DFT results

Crystal & Space group & System & Theory & Remark & Result \\
\hline
FeB-type HfSi & Pnma, #62 & - & r2SCAN + Boltzmann transport & this method missed its lab check & ρ$_{ph}$ along the a axis at 673 K 46.4 micro-ohm cm; electron-phonon resistivity at 673 K along [010] 42.9 micro-ohm cm; c-axis phonon-limited resistivity at 673 K 45.5 micro-ohm cm; direction-averaged phonon-limited resistivity at 673 K 44.9 micro-ohm cm \\
isolated neutral Se–Br diatomic system & - & lowest electronic state found, spin-unrestricted & scalar-relativistic Hartree-Fock & unlike r2SCAN's & number of unpaired electrons (n$_α$ − n$_β$) at r = 0.7 Å 3 \\
the aqueous cleavage of the Si-O bond of Si(CH3)3-OSi(CH3)3 by OH⁻ & - & 3 further explicit waters, etchant at 1 mol/L, associative path & PBE0-D3(BJ)/SMD//B3LYP-D4 & this method missed its lab check & effective activation Gibbs energy at 25 °C (maximum rise above the lowest preceding minimum, reactants included) 95.9 kJ/mol; per-bond log10 TST rate (rate in s⁻¹) for 1 M etchant at T = 25 °C -4.0 \\
isolated neutral N–Nb diatomic system & - & lowest electronic state found, classical scattering by the repulsive part of the potential, by centre-of-mass energy & scalar-relativistic r2SCAN & not checked against measurements & cross section for momentum transfer at an energy of 100 eV 2.46 Å²; cross section for momentum transfer at an energy of 300 eV 1.52 Å²; cross section for momentum transfer at an energy of 1000 eV 0.736 Å²; cross section for momentum transfer at an energy of 3000 eV 0.325 Å² \\
Hf$_2$Si$_2$O$_5$N$_2$ in the amorphous state & - & reaction Hf-N + HF → Hf-F + H-N of one molecule with one Hf-N bond, at one 2.21 Å bond picked as typical, with the attacked Hf bonded to 5 O and 1 N, and the leaving N to 1 Si and 3 Hf at angles of 99°, 104° and 120° to the bond & PBE0-D3(BJ) on r2SCAN+rVV10 geometries & a learned potential made the glass & calculated Γ-point band gap of the cell before the molecule is introduced 5.32 eV \\
the first intermediate in the aqueous cleavage of the Si-Si bond of SiH2-SiH2 in the ring SiH2(SiH2)3 (a cluster model of amorphous silicon) by HF & - & 3 further explicit waters, etchant at 1 mol/L, associative path; at this point: adduct & ωB97M-V/SMD//B3LYP-D4 & - & bond order (Wiberg) of the Si–Si linkage to the departing fragment 0.77; IAO-derived charge of the silicon center 0.55 e; intrinsic atomic orbital (IAO) charge of the departing silicon 0.03 e; WBI of the newly formed Si–F bond 0.30 \\
Cu & Fm$\bar{3}$m, #225 & Ta_Cu at the unstable stacking fault along the 1/6[11$\bar{2}$] slip path on (111) & r2SCAN meta-GGA & not checked against measurements & E$_{seg}$ at the site nearest the fault plane, negative for binding -0.049 eV; change in fault energy per 1% of sites, estimated for a dilute random solid solution -2.4 mJ/m² \\
Cu_i in amorphous Ru$_{50}$Zr$_{50}$ & - & relaxed from the largest voids, mean over sites & PBEsol on r2SCAN geometries & not checked against measurements; a learned potential made the glass & E$_{sol}$ (ref. bulk Cu) 0.05 eV; solution energy at the easiest hop's saddle against bulk Cu 0.71 eV \\
PH$_3$* on Si-terminated CoSi$_2$(111) & - & - & optB88-vdW//rev-vdW-DF2 & the same calculation in rev-vdW-DF2 missed its lab check & surface binding energy of the adsorbate, E$_b$ (negative if bound) -1.16 eV \\
reaction SiH3OC(CH3)(CHC(CH3)(O))* → acac* + SiH3* on Sc/Si-terminated ScSi(010) (axes c < a < b) & - & acac: acetylacetonate & rev-vdW-DF2 & the program warned about an electronic state; it probably has a faster way to split & length of the breaking O-Si bond in the transition state 2.36 angstrom; ν$_{imag}$ of the transition state (magnitude, slab frozen) 97 cm^-1; net Bader charge of the adsorbate at the transition state -1.99 e; ZPE correction to the forward barrier -0.02 eV \\
gas-phase reaction Ta(OMe)5 + SiH4 → TaH(OMe)4 + SiH3(OMe) & - & - & PBE0-D3(BJ) & not checked against measurements & heat of reaction at 298 K (ΔH, negative if exothermic) 45.2 kJ/mol; ΔS$_{rxn}$ at 298 K and 1 bar 29 J/(mol K) \\
monoclinic HfO2 & P21/c & interstitial Co, charge +3, spin 1, about Ci symmetry, nucleus: O with 4 Hf at 2.15 to 2.27 Å, 2.58 Å from the atom with the most spin, mean of 2 alike & PBEsol on HSE06 geometries & another electronic state than HSE06's; the sign means little, as η is near 1 & quadrupolar coupling constant χ of oxygen-17 1.58 MHz \\
bare (111) facet of Cu$_2$O & - & reaction Cu* + Hacnac(g) → Cu vacancy holding 1 H + Cu(acnac)(g) (acnac = 4-iminopent-2-en-2-olate) at a top Cu atom (originally bonded to 1 O), 1.24 nm² cell & r2SCAN+rVV10 & this method missed its lab check on which materials etch; its electronic state is in doubt & energy change of the overall reaction per etched atom 1.60 eV \\
F_O defect in a-Ga-Zn-O (Ga/Zn = 2/1) & - & at an O site originally bonded to Ga at 1.85 Å, Ga at 2.03 Å, Zn at 2.12 Å, Zn at 2.15 Å, Fermi level at the conduction band minimum, against ½F2 and ½O2 & HSE06 (relaxed in HSE06) & a learned potential made the glass; not checked against measurements; one site in one model & E^f (q = +1) -0.45 eV \\
interstitial O in a non-crystalline In-Ga-Zn mixed oxide (In:Ga:Zn = 3:1:1 by moles of metal) & - & at a site where it rests at charge 0 as a peroxide ion, with O bonded to In at 2.11 Å, In at 2.11 Å, and O bonded to Zn at 2.06 Å, In at 2.15 Å, Fermi level at the conduction band minimum, against ½O2 & HISS & a learned potential made the glass; not checked against measurements, and a related check on crystals missed; one site in one model & E^f (q = 0) 0.58 eV; E^f (q = -2) -1.77 eV \\
gas-phase dissociative electron attachment e⁻ + Li(MeCp) → Li⁻ + MeCp & - & - & ωB97M-V//ωB97X-D3(BJ) & not checked against measurements & thermochemical onset at 0 K 3.07 eV \\